r²SCAN predicts that Sn4Cu2La3 (space group #12) has a K_0 of 67 GPa.